First-principles data

r2SCAN+rVV10//rev-vdW-DF2 run on the reaction Si2H6* + F* → SiH3SiH2* + HF* on Ru(0001) precovered with 11.8 F per nm², 1.02 nm² cell (remark: the same calculation in rev-vdW-DF2 missed its lab check on clean surfaces' barriers; an adsorbed state may be short-lived; only an estimate, as no saddle converged) finished: reverse activation barrier from the separately adsorbed products = 1.87 eV
RPBE//rev-vdW-DF2 run on CH3OH* → CH2OH* + H* on acac-precovered Ir(111) (1.9 acac/nm²), 1.61 nm² cell, acac: acetylacetonate finished: reverse activation barrier from the separately adsorbed products = 0.69 eV
optB88-vdW//rev-vdW-DF2 run on SiH4* + Cl* → SiH3* + HCl* on Mo(321) (7.2 Cl/nm² precoverage), slab cell with a surface area of 1.11 nm² (remark: the same calculation in rev-vdW-DF2 missed its lab check on clean surfaces' barriers; the barrier may be far too high, as the path may not begin at the reactant's lowest pose; the layer rearranges into a higher form than its reference, and a lower one may exist; the path's real top is probably higher; a lower path, on which other bonds change too, may exist; only an estimate, as no saddle converged) finished: reverse activation barrier from the separately adsorbed products = 2.65 eV
r2SCAN+rVV10//rev-vdW-DF2 run on NiCl2* + H* → NiCl* + HCl* on Ni/Si-terminated NiSi(111) with 2.6 H·nm⁻² preadsorbed, slab cell with a surface area of 1.16 nm² (remark: the same calculation in rev-vdW-DF2 missed its lab check on clean surfaces' barriers; the layer rearranges into a higher form than its reference, and a lower one may exist; the barrier may be too low, as DFT didn't follow the whole path) finished: reverse activation barrier from the separately adsorbed products = 0.17 eV
RPBE//rev-vdW-DF2 run on reaction SiH2Cl2* → SiH2Cl* + Cl* on Si-terminated PtSi(011) (axes b < a < c) precovered with 3.8 CH2CHCH2 per nm², slab cell with a surface area of 1.58 nm² (remark: the barrier may be too high, as the path starts above the reactants' lowest state; the layer rearranges into a higher form than its reference, and a lower one may exist) finished: reverse activation barrier from the separately adsorbed products = 1.83 eV, energy of the transition state relative to the gas-phase reactant = 1.79 eV, energy of the transition state less that on the clean surface, both relative to the gas = 0.90 eV
RPBE//rev-vdW-DF2 run on surface reaction SiH3CH3(a) → CH3(a) + SiH3(a) on Si-terminated Mo3Si(110) with F preadsorbed at 17.7 atoms nm⁻², slab cell with a surface area of 1.35 nm² (remark: the surface itself rearranges; the layer rearranges into a higher form than its reference, and a lower one may exist; only an estimate, as no saddle converged) finished: reverse activation barrier from the separately adsorbed products = 0.96 eV, energy of the transition state relative to the gas-phase reactant = 4.68 eV
rev-vdW-DF2 run on Si2H6* → SiH3SiH2* + H* on Cl-precovered Co/Si-terminated CoSi(100) (8.5 Cl/nm²), slab cell with a surface area of 1.17 nm² (remark: this method missed its lab check on clean surfaces' barriers; the surface itself rearranges; the layer rearranges into a higher form than its reference, and a lower one may exist) finished: reverse activation barrier from the separately adsorbed products = 0.55 eV